DFT results

| crystal | symmetry | method | enthalpy of formation [eV per atom] | measured |
|---|---|---|---|---|
| cubic Ni2MnZr | #225 | r2SCAN meta-GGA | -0.31 | - |
| Na4LiF5 | I4/mmm | GGA-PBE | -2.72 | - |
| CdI2-type vanadium diiodide | - | r2SCAN+U | -0.78 | formation enthalpy = -263.6 kJ/mol (298 K) |
| Zr5IrSb3 | P63/mcm | r2SCAN meta-GGA | -0.84 | - |
| cubic Al3Ru4Ce | #229 | r2SCAN meta-GGA | -0.58 | - |
| rhombohedral PbTl2O2 | #166 | GGA-PBEsol | -0.71 | - |
| trigonal Zn3OsLi2 | #164 | r2SCAN meta-GGA | -0.09 | - |
| orthorhombic Cd4KP3 | #38 | r2SCAN meta-GGA | -0.26 | - |
| orthorhombic OsFe2As6 | #58 | r2SCAN meta-GGA | -0.17 | - |
| Ba5PdCdPb | Fmmm | r2SCAN meta-GGA | -0.49 | - |
| NaBiS2 | R-3m | r2SCAN+rVV10 | -0.89 | - |
| monoclinic BaGeH3 | #12 | HSE06 hybrid DFT | -0.34 | - |
| ThIrH3 | P-6m2 | r2SCAN meta-GGA | -0.31 | - |
| rhombohedral zirconium nitride fluoride (ZrNF) | #166 | r2SCAN meta-GGA | -2.80 | - |
| tetragonal MoScCaO4 | #91 | r2SCAN+U | -3.06 | - |
| hexagonal Pt3Lu4Ca3 | #186 | GGA-PBE | -0.76 | - |
| OsBe2 | Fd-3m | GGA-PBE | -0.27 | - |
| cubic Pd3HgS4 | #223 | r2SCAN meta-GGA | -0.27 | - |
| Hf8Fe4B | Fd-3m | r2SCAN meta-GGA | -0.09 | - |
| Li3NbO4 | I-43m | HSE06 hybrid DFT | -2.50 | - |
| CoFeF6 | P-1 | r2SCAN+U | -2.38 | - |
| orthorhombic ordered Rb0.5K0.5C | #62 | r2SCAN meta-GGA | 0.15 | - |
| orthorhombic OsGd2B6 | #51 | GGA-PBE | -0.58 | - |
| orthorhombic RaGe | #63 | r2SCAN meta-GGA | -0.55 | - |